Calculated properties

Task: estimate the r2SCAN+rVV10 result for Ag₂CdSnSeS₃ (Cm, No. 8).
Answer: Ag RMS displacement per axis at 298 K 0.231 Å, Cd RMS displacement per axis at 298 K 0.159 Å, Sn RMS displacement per axis at 298 K 0.120 Å, Se RMS displacement per axis at 298 K 0.164 Å and S RMS displacement per axis at 298 K 0.150 Å

Q: What does DFT (r2SCAN) give for CoAl2Se4 (R-3m)?
A: The Curie–Weiss temperature is -147 K.

Task: estimate the MS2 result for full-Heusler Ru₂HfSn.
Answer: cell length a 6.373 Å

Q: What does DFT (r2SCAN) give for Cs2Co3CrF12 (R-3m)?
A: The Curie–Weiss temperature is -66 K.

Q: What does r2SCAN with HSE06 band edges give for a Ca dopant on an Y site (Ca_Y) in Gd2S3-type yttrium sesquioxide (Pnma, No. 62) (4c site at fractional coordinates (0.18, 0.25, 0.2), growth optimized for forming this defect)?
A: The midgap formation energy is -0.02 eV.

Q: What does r2SCAN with HSE06 band edges give for a Mo dopant on a W site (Mo_W) in orthorhombic tungstia (Pbcn, No. 60) (in the growth environment that most promotes this defect)?
A: The formation energy in the 0 charge state with the Fermi level at the valence band maximum is 0.08 eV, the formation energy in the -1 charge state with the Fermi level at the valence band maximum is 3.22 eV and the formation energy in the -2 charge state with the Fermi level at the valence band maximum is 6.37 eV.

Task: estimate the hybrid DFT (HSE06) result for CuV₂Se₂S₂ (F4̄3m, No. 216).
Answer: computed bandgap 0.00 eV

Task: estimate the r2SCAN + SOC result for Hf₃Cr₂Mn₇ (R3̄m, No. 166).
Answer: magnetic anisotropy constant K 1.23 MJ/m³ and magnetocrystalline anisotropy energy 0.16 meV per magnetic atom